Calculated properties

crystal	symmetry	case	theory	remark	surface energy per unit area [J/m²]
A-type lutetium oxide (10-11) surface	-	film 8.1 angstroms in thickness	GGA-PBEsol	-	1.05
rhombohedral Cu<sub>3</sub>Ni (11-20) surface	R-3m	film 7.4 angstroms in thickness	MACE-MPA-0 (machine-learned potential)	-	1.78
EuZn3	Fm-3m	(110) surface, 7.0 Å film	PW91	doubtful: it includes the strain energy of another functional's geometry	0.64
cubic CoCu<sub>2</sub> (110) surface	Fm-3m	film 9.8 angstroms in thickness	MACE-MPA-0 (machine-learned potential)	-	0.98
tetragonal rutile tin dioxide (100) surface	-	film 7.1 angstroms in thickness	GGA-PBEsol	-	1.30
Mn2As	P4/nmm	(100) surface, 5.3 Å film	GGA-PBEsol	-	1.72
tetragonal CdMg<sub>2</sub>O<sub>4</sub>Zn (110) surface	P4mm	film 4.4 angstroms in thickness	GGA-PBE	doubtful: it includes the strain energy of another functional's geometry	0.67
tetragonal Al<sub>3</sub>NiRu (110) surface	I4mm	film 4.3 angstroms in thickness	GGA-PBEsol	-	1.85